Crystal & Space group & Case & Method & Remark & Result \\
\hline
non-crystalline In–Ga–Zn oxide with [In]:[Ga]:[Zn] = 2:2:1 & - & O atom (bonded to 1 In, 1 Ga and 1 Zn at 1.84 to 2.09 Å), melt-quench model no. 5, without defects & HSE06 on r2SCAN geometries & such values missed their lab check; a learned potential made the glass & ¹⁷O quadrupolar coupling constant C_Q 4.94 MHz \\
gaseous TaO⁻ & - & triplet, anion of: tantalum monoxide & ωB97M-V//ωB97X-D3(BJ) & the singlet is spin-contaminated, so the true gap is probably about twice this & E(singlet) − E(triplet) 0.33 eV \\
gaseous AsHBr & - & name: bromohydridoarsenic & ωB97M-V//ωB97X-D3(BJ) & - & weight of As-centered 4p orbitals in the relaxed anion's excess-electron orbital 92 %; weight of Br-centered 4p orbitals in the relaxed anion's excess-electron orbital 7 %; root-mean-square orbital radius r_rms of the excess electron (relaxed anion) 1.8 Å \\
monoclinic hafnium oxide & P21/c & Si_Hf defect, charge +1, spin 1/2, about C1 symmetry, nucleus: Hf with 7 O at 2.05 to 2.23 Å, 2.19 Å from the atom with the most spin & PBEsol on HSE06 geometries & the isotropic part lacks core polarization & isotropic hyperfine coupling constant of ¹⁷⁷Hf -7.98 MHz; ¹⁷⁷Hf anisotropic hyperfine parameter b (A∥ = a + 2b) 0.40 MHz \\
wurtzite gallium nitride & - & Ni_Ga defect, charge -1, spin 1, about C1 symmetry, nucleus: Ga with 4 N at 1.90 to 1.96 Å, 3.15 Å from the atom with the most spin & DD-PBE0 on HSE06 geometries & - & e²qQ/h for ⁶⁹Ga -12.1 MHz; Voronoi atomic spin population ρ 0.004 electrons \\
the reaction cyclo[CH2CH2CH2CHCH2CH2CHCH]* → cod* + H* on Al/Ir-terminated IrAl(110) & - & cod: 1,5-cyclooctadiene & harmonic transition-state theory on rev-vdW-DF2 & this method missed its lab check on barriers; the barrier may be too low, as DFT didn't follow the whole path & lg(k_fwd/s⁻¹) at 200 °C 7.1; lg(k_fwd/s⁻¹) at 300 °C 8.2; lg(k_fwd/s⁻¹) at 400 °C 8.9; lg(k_rev/s⁻¹) at 300 °C, site-normalised, unit coverages 1.5 \\
tantalum trialuminide & I4/mmm & D022 structure, in tension along [001], other stresses relaxed & DFT-r2SCAN & past the first instability in r2SCAN & ΔV/V0 at 17.5% tensile strain 14.1 %; ΔV/V0 at 20% tensile strain 16.2 %; ΔV/V0 at 22.5% tensile strain 18.3 %; ΔV/V0 at 25% tensile strain 20.5 %; ΔV/V0 at 27.5% tensile strain 22.7 %; ΔV/V0 at 30% tensile strain 24.9 % \\
H-passivated Si(001)-2×1, except at the reaction site, with a single As atom in the closest non-bonded top-layer site of the same type & - & reaction SiH2Cl2(g) → SiH2Cl* + Cl* (dissociative adsorption) at the two atoms of one dimer (bare Si and bare Si), bare As (no H), cell area 2.36 nm² & RPBE//r2SCAN+rVV10 & not checked against measurements & E_ads before reaction (negative = bound) 0.10 eV; reaction energy with the separated reactants as the zero of energy, to the product -1.68 eV \\
regular Si-O bond near the interface of SiO2 on Si0.75Ge0.25(001) strained to Si & - & 0.6 Å into the Si0.75Ge0.25 from interface 1, total charge 0, reaction: Si-O + H2O → Si-OH + H-O & DFT-HSE06 & one path at one site in one model; not checked against measurements & Ea,fwd 1.58 eV \\
clean RuAl(110) & - & O atom (bonded to C, and to Al of the surface; accepting an H bond from O) of intact adsorbed acetylacetone (enol), adsorption density 1.00 nm⁻² & r2SCAN+rVV10 & - & length of the O–C bond 1.39 Å; O(adsorbate)-Al(surface) bond distance 1.86 Å; acceptor···H separation in the H bond accepted from O–H 1.62 Å; vertical offset Δz from the highest non-H atom of the pre-adsorption surface 1.9 Å \\
clean ruthenium (0001) surface & - & reaction SiH2(NEt2)2 → C8H21N2Si* + H* (by C-H scission; SiH2(NEt2)2 = bis(diethylamino)silane) at a full inhibitor layer of (dimethylamino)trimethylsilane (bound by SiMe3(NMe2) → SiC5H14N* + ½ H2; 1.9 per nm²), 1.57 nm² supercell, gas pressure 10 Pa & transition-state theory on optB88-vdW//r2SCAN+rVV10 & not checked against measurements; an unconfirmed saddle; assumes that the H is carried off; the inhibitors move aside, over an unknown barrier; with estimated vibrations & log10(r_net / s⁻¹) per site at 150 °C, competing reactions neglected -4.4; log10(r_net / s⁻¹) per site at 250 °C, competing reactions neglected -4.2; log10(r_net / s⁻¹) per site at 350 °C, competing reactions neglected -4.1 \\
aqueous-phase Si–N bond cleavage by H2O, aided by F⁻, in the SiN_x model cluster SiF3-NHSiH3 & - & plus 3 explicit H2O, etchant conc. 1 M, proceeding associatively & ωB97M-V/SMD//B3LYP-D4 & this method missed its lab check & electronic energy of the post-reaction complex with respect to the separated reactants -115.3 kJ/mol \\